Computed values

[a dielectric-dependent hybrid+SOC] β-Ga1.5Al0.5O3–β-AlGaO3 heterointerface on β-Ga1.5Al0.5O3(−201) (remark: this method failed a lab check: barrier for holes): ΔE_v (β-Ga1.5Al0.5O3 relative to β-AlGaO3) = 0.166 eV
[r²SCAN+rVV10] cubic Au(100)/tetragonal BaTiO3(100) (remark: this method failed a lab check: work of separation): ideal work of separation (W_sep) = 0.990 J/m^2
[r²SCAN+rVV10] orthorhombic Cu3Ge(001)/cubic MgO(100): d_min (film–substrate) = 2.22 angstrom, potential step due to the interface dipole = 1.32 eV
[r²SCAN+rVV10] C2/m Lu2Si2O7(110) on P-3m1 La2O3(0001): ideal work of separation (W_sep) = 1.60 J/m^2, d_min (film–substrate) = 2.11 angstrom, potential step due to the interface dipole = 0.566 eV
[r²SCAN+rVV10] cubic MgIn2S4(100)/tetragonal Ba2HfS4(001): ideal work of separation (W_sep) = 0.601 J/m^2, d_min (film–substrate) = 2.46 angstrom, potential step due to the interface dipole = 1.39 eV
[r2SCAN] Hf3Rh2C2 [P-3m1], (01-13) surface plane: work function = 3.91 eV
[r²SCAN+rVV10 with HSE06 band edges] R-3 MnTiO3(0001) on R-3c CaCO3(0001): ΔE_v (MnTiO3 relative to CaCO3) = 3.37 eV, ΔE_c (MnTiO3 relative to CaCO3) = -0.410 eV
[r²SCAN+rVV10] cubic SiGe(110)/orthorhombic CsO(011): ideal work of separation (W_sep) = 0.455 J/m^2, d_min (film–substrate) = 3.75 angstrom, potential step due to the interface dipole = 3.35 eV
[r²SCAN+rVV10 with HSE06 band edges] 1L-LaOBr/1L-Bi2Se3: ΔE_c (LaOBr relative to Bi2Se3) = 3.02 eV
[r²SCAN+rVV10] cubic TiN(100)/monoclinic Ag2SiS3(001): d_min (film–substrate) = 2.35 angstrom, potential step due to the interface dipole = -0.827 eV
[r²SCAN+rVV10] Im-3m Ta(110) on Pnna BiTaO4(010) (remark: this method failed a lab check: work of separation): ideal work of separation (W_sep) = 1.58 J/m^2
[r²SCAN+rVV10 with HSE06 band edges] monoclinic BiVO4(010)/orthorhombic ZrO2(100) stack: ΔE_v (BiVO4 relative to ZrO2) = 0.610 eV, ΔE_c (BiVO4 relative to ZrO2) = -1.75 eV
[r²SCAN+rVV10] orthorhombic Sb2Se3(101)/rhombohedral KYS2(10-14): ideal work of separation (W_sep) = 0.369 J/m^2, d_min (film–substrate) = 2.79 angstrom, potential step due to the interface dipole = 0.689 eV
[r²SCAN+rVV10 with HSE06 band edges] R-3c Al2O3(01-12) on Pnma BaI2(101): ΔE_v (Al2O3 relative to BaI2) = -2.48 eV, ΔE_c (Al2O3 relative to BaI2) = 1.82 eV
[HSE06+SOC] GaP–GaP0.875As0.125 heterointerface on GaP(110): ΔE_c (GaP0.875As0.125 relative to GaP) = -0.0123 eV, ΔE_v (GaP relative to GaP0.875As0.125) = -0.120 eV, theoretical band gap of GaP = 2.22 eV, theoretical band gap of GaP0.875As0.125 = 2.09 eV
[r²SCAN+rVV10] hexagonal Ru(10-11)/cubic BAs(110) (remark: this method failed a lab check: work of separation): ideal work of separation (W_sep) = 3.71 J/m^2
[r²SCAN+rVV10] cubic CoCr2O4(111)/hexagonal MoTe2(0001): ideal work of separation (W_sep) = 0.370 J/m^2, d_min (film–substrate) = 2.72 angstrom, potential step due to the interface dipole = 0.525 eV
[HSE06+SOC] MgS–ZnTe0.25Se0.75 heterointerface on GaAs(001): ΔE_c (ZnTe0.25Se0.75 relative to MgS) = -0.481 eV, ΔE_v (MgS relative to ZnTe0.25Se0.75) = -2.12 eV, theoretical band gap of MgS = 4.53 eV, theoretical band gap of ZnTe0.25Se0.75 = 1.93 eV
[r²SCAN+rVV10 with HSE06 band edges] rhombohedral RbHoSe2(0001)/cubic BaF2(111) stack (remark: 4f levels left out): ΔE_v (RbHoSe2 relative to BaF2) = 5.72 eV, ΔE_c (RbHoSe2 relative to BaF2) = -0.553 eV
[r²SCAN+rVV10 with HSE06 band edges] monolayer WSSe (Se side down)/PtTe2 interface (remark: this method failed a lab check: a barrier's change between two contacts, against spectra): electron Schottky barrier = 1.05 eV, hole Schottky barrier = 0.883 eV
[HSE06+SOC] AlP–AlP0.6875As0.3125 heterointerface on AlP(110): ΔE_c (AlP0.6875As0.3125 relative to AlP) = 0.0117 eV, ΔE_v (AlP relative to AlP0.6875As0.3125) = -0.304 eV, theoretical band gap of AlP = 2.25 eV, theoretical band gap of AlP0.6875As0.3125 = 1.96 eV
[r²SCAN+rVV10] hexagonal LaGa2(10-11)/tetragonal CuAlTe2(110) (remark: this method failed a lab check: work of separation): ideal work of separation (W_sep) = 1.20 J/m^2
[r²SCAN+rVV10] hexagonal LaZn5(10-10)/monoclinic Ba2ZnO3(001): d_min (film–substrate) = 2.01 angstrom, potential step due to the interface dipole = 2.42 eV
[HSE06+SOC] Ga0.5In0.5Sb–Al0.875In0.125Sb heterointerface on GaSb(001): ΔE_c (Al0.875In0.125Sb relative to Ga0.5In0.5Sb) = 0.547 eV, ΔE_v (Ga0.5In0.5Sb relative to Al0.875In0.125Sb) = 0.476 eV, theoretical band gap of Ga0.5In0.5Sb = 0.328 eV, theoretical band gap of Al0.875In0.125Sb = 1.35 eV
[r²SCAN+rVV10] monolayer MoSSe (S side down) on CoSi2(111): unrelaxed W_sep = 0.420 J/m^2, interlayer distance = 2.87 angstrom, contact work function = 5.27 eV, ΔE_vac on adding the sheet = -0.810 eV
[r²SCAN+rVV10] Pnma LaScO3(001) on Pm-3m KZnF3(110), fit 2: ideal work of separation (W_sep) = 2.12 J/m^2, d_min (film–substrate) = 1.94 angstrom, potential step due to the interface dipole = -0.587 eV
[r²SCAN+rVV10 with HSE06 band edges] Pmn21 AgCu2PS4(010) on R-3m KYS2(10-14): ΔE_v (AgCu2PS4 relative to KYS2) = 0.118 eV, ΔE_c (AgCu2PS4 relative to KYS2) = -0.640 eV
[r²SCAN+rVV10 with HSE06 band edges] tetragonal NdSF(001)/hexagonal InN(10-10) stack (remark: 4f levels left out): ΔE_v (NdSF relative to InN) = 0.522 eV, ΔE_c (NdSF relative to InN) = 1.89 eV
[r2SCAN] Hf2Ti2N3 [C2/m]: total magnetic moment per atom = 0.00 Bohr magnetons per atom
[r2SCAN] Ag/a-Al2O3 (remark: a learned potential made the glass): vacuum WF of the gate electrode with the dielectric removed = 4.04 eV, rigid work of separation = 0.517 J/m^2
[r²SCAN+rVV10] monolayer PtTe2/TiN(100) interface: unrelaxed W_sep = 0.800 J/m^2, interlayer distance = 3.01 angstrom, contact work function = 2.86 eV, ΔE_vac on adding the sheet = 1.48 eV
[r²SCAN+rVV10 with HSE06 band edges] Pmn21 WTe2(001) on Pnnm FeP2(010) (remark: this method failed a lab check: a barrier's change between two metals on one substrate): electron Schottky barrier = 0.364 eV, hole Schottky barrier = 1.25 eV